Simulation summary

Within transition-state theory on HSE06-D3(BJ)//r2SCAN+rVV10 with a CCSD(T) cluster correction, the reaction AsH3(g) → AsH2* + H* (dissociative adsorption) at two bonded surface atoms (bare Si and bare Si) on otherwise H-covered Si(110) (1.25 nm² cell) (remark: r2SCAN+rVV10 missed its lab check on barriers) is found to have a log10 of the rate in s⁻¹ per unoccupied site for gas-phase reactant at 1 Torr crossing the barrier at 400 °C of 3.7, a log10 of the rate in s⁻¹ per unoccupied site for gas-phase reactant at 1 Torr crossing the barrier at 600 °C of 3.5, a log10 of the rate in s⁻¹ per unoccupied site for gas-phase reactant at 1 Torr crossing the barrier at 800 °C of 3.4, a log10 of the rate in s⁻¹ per unoccupied site for gas-phase reactant at 1 Torr crossing the barrier at 1000 °C of 3.4, a log10(k/s⁻¹) from the adsorbed state at 400 °C of 8.8 and a log10(k/s⁻¹) from the adsorbed state at 600 °C of 9.8. Within transition-state theory on r2SCAN+rVV10, the etch step (*O)2SiF2 + HCOOH(g) → (*O)SiF2(OCHO) + *OH (HCOOH breaking the Si-O back bond; once the site has reacted with 1 HF) on a-SiO<sub>2</sub> (4.1 OH/nm²) (fourfold-coordinated Si, initially 1.57/1.58 Å from its F neighbors and 1.60/1.61 Å from its O neighbors, 1.61 Å bond dissociates, 1.45 nm² simulation cell) (remark: this method missed its lab check on barriers; one patch of a glass that a learned potential made; one site of one small amorphous model; the surface is metastable, as it has a lower form) is found to have a log10 of the forward rate per vacant site (s⁻¹) from the gas at a reactant partial pressure of 1 Torr and 25 °C of -2.4, a log10 of the forward rate per vacant site (s⁻¹) from the gas at a reactant partial pressure of 1 Torr and 250 °C of -1.0, a log10 of the forward rate per vacant site (s⁻¹) from the gas at a reactant partial pressure of 1 Torr and 600 °C of -0.1, a log10(k/s⁻¹) for barrier crossing from the adsorbed state at 25 °C of -1.9, a log10(k/s⁻¹) for barrier crossing from the adsorbed state at 250 °C of 4.1 and a log10(k/s⁻¹) for barrier crossing from the adsorbed state at 600 °C of 7.3.